LaMnO3 in P21/c was studied in r²SCAN+U, where its density equals 6.59 g/cm³ and its energy above competing phases equals -36 meV/atom. As measured, LaMnO3 (Pnma) has a density of 6.84 g/cm³. RbSb in Cmmm (no spin) was studied in r²SCAN+rVV10, where its density equals 4.33 g/cm³, its cohesive energy equals 2.24 eV/atom and its states at Fermi level equals 0.594 per eV per atom. As measured, RbSb (P212121) has a density of 4.08 g/cm³ (X-ray). CdSr2As2 in Cmc21 was studied in DFT-r2SCAN, where its density equals 5.01 g/cm³, its energy above competing phases equals -77 meV/atom and its cohesive energy equals 3.23 eV/atom. Within r²SCAN+rVV10, TiAg2Br6 in R-3 is found to have a density of 5.13 g/cm³, an energy above competing phases of 25 meV/atom and a cohesive energy of 3.13 eV/atom. Within DFT-PBE, PtRb2P2 in Cmcm is found to have a density of 4.74 g/cm³ and a cohesive energy of 3.35 eV/atom. Within DFT-r2SCAN, Ag6O9As2 in I4/mmm is found to have a density of 6.46 g/cm³, an energy above competing phases of 89 meV/atom, a cohesive energy of 3.48 eV/atom and a states at Fermi level of 0.20 per eV per atom. Within r²SCAN+D4, bismuth trichloride in P21/c is found to have a density of 5.00 g/cm³ and an energy above competing phases of -263 meV/atom. In experiments on BiCl3 (Pna21), the density is 4.75 g/cm³ (printed as specific gravity). Within DFT-HSE06, Fe3MnY4O12 in P21/c is found to have a density of 5.71 g/cm³. SrCsSb in P4/nmm was studied in DFT-r2SCAN, where its density equals 3.91 g/cm³, its energy above competing phases equals -82 meV/atom and its cohesive energy equals 2.68 eV/atom. Within DFT-r2SCAN, KSbB2O6 in R-3c is found to have a density of 3.68 g/cm³, an energy above competing phases of -16 meV/atom and a cohesive energy of 5.50 eV/atom. Within r²SCAN+rVV10, magnesium sulphide in P63/mmc is found to have a density of 2.23 g/cm³, an energy above competing phases of 68 meV/atom and a cohesive energy of 4.08 eV/atom. When MgS (Fm-3m) is measured, the density is 2.66 g/cm³ (calculated from X-ray cell) and the cohesive energy is 739 kJ/mol (heats of formation). Within r²SCAN+rVV10, niobium oxide triiodide in C2 is found to have a density of 5.19 g/cm³, an energy above competing phases of 1 meV/atom and a cohesive energy of 4.00 eV/atom. Within r²SCAN+rVV10, NaTlSe3 in Cmc21 is found to have a density of 5.81 g/cm³, an energy above competing phases of 23 meV/atom and a cohesive energy of 2.85 eV/atom. Within r²SCAN+rVV10, ZnCu2O3 in F222 is found to have a density of 6.06 g/cm³. LuNiB2 in Pnma was studied in DFT-PBE, where its density equals 9.44 g/cm³, its energy above competing phases equals 87 meV/atom, its cohesive energy equals 5.88 eV/atom and its states at Fermi level equals 0.49 per eV per atom. crednerite (MnCuO2) was studied in r²SCAN+U+rVV10, where its density equals 5.47 g/cm³ and its energy above competing phases equals -16 meV/atom. In experiments on it, the density is 5.3 g/cm³ (crednerite). OsFeO4 in I41md was studied in r²SCAN+U, where its density equals 8.06 g/cm³. HgCu2Br4 in I-42m was studied in r²SCAN+rVV10, where its density equals 5.83 g/cm³, its energy above competing phases equals 39 meV/atom and its cohesive energy equals 2.54 eV/atom. PdBr4 in P2/c was studied in rev-vdW-DF2, where its density equals 5.30 g/cm³. TaRe6B3 in P63mc was studied in DFT-r2SCAN, where its density equals 18.11 g/cm³, its energy above competing phases equals 41 meV/atom, its cohesive energy equals 7.51 eV/atom and its states at Fermi level equals 0.46 per eV per atom. Within DFT-r2SCAN, Al2NiLu in Cmcm is found to have a density of 7.14 g/cm³, an energy above competing phases of -42 meV/atom, a cohesive energy of 4.72 eV/atom and a states at Fermi level of 0.38 per eV per atom. Within DFT-PBE, Cs2ZrF6 in Pn-3m is found to have a density of 2.30 g/cm³, an energy above competing phases of 76 meV/atom and a cohesive energy of 4.97 eV/atom. Within DFT-r2SCAN, Cs2RuH5 in Cm is found to have a density of 4.01 g/cm³, an energy above competing phases of -89 meV/atom and a cohesive energy of 2.66 eV/atom. Within DFT-PBE, rhombohedral gadolinium oxyfluoride is found to have a density of 7.51 g/cm³ and a cohesive energy of 6.45 eV/atom. Measurements on GdOF (phase not stated) find a density of 7.67 g/cm³.